Calculations on CdNi₇ in No. 225 (constrained to the Ni₇Zn lattice) with r²SCAN yield a DOS near E_F (about ±0.2 eV) of 0.977 states/eV per atom, a near-E_F spin polarization of -70.38 % and a maximum spin magnetic moment on a single atom of 0.736 Bohr magnetons.
With r²SCAN, we obtain for PdPtHf₄ in No. 123 (ε_biax = +1.5% in the (001) plane, all other strains zero) a DOS near E_F (about ±0.2 eV) of 0.550 states/eV per atom and a ⟨σ_∥⟩ (tension positive) of 5.078 GPa.
With GGA-PBEsol, we obtain for VTaNb₃N₅ in No. 8 (ε_biax = -2% in the (001) plane) (remark: doubtful: the average over energy may be far from the value at the Fermi level itself, and can even change the other way) a DOS near E_F (about ±0.2 eV) of 0.146 states/eV per atom.
Calculations on Zn₃Pt₃Sc₂Zr in No. 38 with GGA-PBEsol yield a DOS near E_F (about ±0.2 eV) of 0.736 states/eV per atom.
With DFT-LDA, we obtain for Sn3S3Se2Te in P3m1 (-0.8% biaxial strain in the (0001) plane) (remark: doubtful: the average over energy may be far from the value at the Fermi level itself, and can even change the other way) a DOS near E_F (about ±0.2 eV) of 0.157 states/eV per atom.
With v2-sregTM, we obtain for Sn2S3Te in P3m1 a DOS near E_F (about ±0.2 eV) of 0.210 states/eV per atom.
Calculations on Rh2Mg3 in P-3m1 (on the lattice of Rh2In3) with HSE yield a DOS near E_F (about ±0.2 eV) of 0.266 states/eV per atom.
Calculations on Mn2BiSb3 in Fmm2 with HSE yield a DOS near E_F (about ±0.2 eV) of 0.386 states/eV per atom, a near-E_F spin polarization of -25.45 % and a maximum spin magnetic moment on a single atom of 4.102 Bohr magnetons.
Calculations on ZrCuP₂ in No. 129 with mBEEF yield a DOS near E_F (about ±0.2 eV) of 0.307 states/eV per atom.
Calculations on TaNb2W4Ru in R-3m with GGA-PBEsol yield a DOS near E_F (about ±0.2 eV) of 0.602 states/eV per atom, an arithmetic mean of the Voigt and Reuss shear moduli of 116.1 GPa, an aggregate Young's modulus Y (VRH) of 304.6 GPa, an elastic stiffness constant C11 of 416.6 GPa, an elastic stiffness constant C12 of 189.6 GPa and an elastic stiffness constant C13 of 196.9 GPa.
Calculations on nickeline (nickel arsenide) in No. 194 (ε_biax = +0.75% in the (0001) plane) with GGA-PBEsol yield a DOS near E_F (about ±0.2 eV) of 0.592 states/eV per atom, a ⟨v_F⟩ of 5.326 10⁵ m/s, an elastic strain energy of 1.119 meV per atom and a ⟨σ_∥⟩ (tension positive) of 1.760 GPa.
With optB88-vdW, we obtain for chromium diboride (CrB₂) in No. 166 (ε_biax = +2.4% in the (10-10) plane, all other strains zero) a DOS near E_F (about ±0.2 eV) of 0.450 states/eV per atom.
Calculations on Ag₆CaGe₂ in No. 123 (ε_biax = -2% in the (001) plane) with GGA-PBEsol yield a DOS near E_F (about ±0.2 eV) of 0.312 states/eV per atom and a ⟨σ_∥⟩ (tension positive) of -1.336 GPa.
With r2SCAN-L, we obtain for Ga₂Al₂CoFe₂ in No. 69 (ε_biax = -3% in the (001) plane) a DOS near E_F (about ±0.2 eV) of 0.404 states/eV per atom.
With TM, we obtain for BiCo₂MgO₆ in No. 146 (at 8 GPa) a DOS near E_F (about ±0.2 eV) of 0.365 states/eV per atom.
With r²SCAN, we obtain for Hf2TlC in P63/mmc (-3% uniaxial strain along [0001]) a DOS near E_F (about ±0.2 eV) of 0.241 states/eV per atom, an elastic strain energy of 12.76 meV per atom and a uniaxial stress σ (positive in tension) of -7.593 GPa.
With GGA-PBEsol, we obtain for ZrPdF₆ in No. 148 (at 3 GPa) a DOS near E_F (about ±0.2 eV) of 1.045 states/eV per atom.
With GGA-PBEsol, we obtain for AgMn₂Hf₃ in No. 123 (at 15 GPa) a DOS near E_F (about ±0.2 eV) of 0.748 states/eV per atom.
With v2-sregTM, we obtain for PtRhNiAl3 in P4mm (-2.4% uniaxial strain along [110]) a DOS near E_F (about ±0.2 eV) of 0.325 states/eV per atom.
Calculations on RuFeK₂O₆ in No. 160 (-0.5% [0001] uniaxial strain) with GGA-PBEsol yield a DOS near E_F (about ±0.2 eV) of 0.348 states/eV per atom, a near-E_F spin polarization of -23.98 %, a maximum spin magnetic moment on a single atom of 1.159 Bohr magnetons, an elastic strain energy of 0.148 meV per atom and a uniaxial stress σ (positive in tension) of -0.333 GPa.
Calculations on Mo₄Ti₅ in No. 164 (ε_biax = +2.4% in the (10-10) plane) with MS-B86bl yield a DOS near E_F (about ±0.2 eV) of 1.197 states/eV per atom.
With r²SCAN, we obtain for PdIrSr in No. 74 a DOS near E_F (about ±0.2 eV) of 0.520 states/eV per atom, an arithmetic mean of the Voigt and Reuss shear moduli of 51.75 GPa, an aggregate Young's modulus Y (VRH) of 136.1 GPa, a Poisson's ratio (Hill) of 0.315, a longitudinal wave speed c_L in a polycrystal of 4.181 km s⁻¹ and a transverse elastic wave velocity in the polycrystal of 2.175 km s⁻¹.
Calculations on Ni3Se4 in R-3m (on the lattice of Pt3Se4) with r2SCAN+rVV10 yield a DOS near E_F (about ±0.2 eV) of 0.522 states/eV per atom.
Calculations on Mo₂Nb₂CN₂ in No. 44 with r²SCAN yield a DOS near E_F (about ±0.2 eV) of 0.398 states/eV per atom.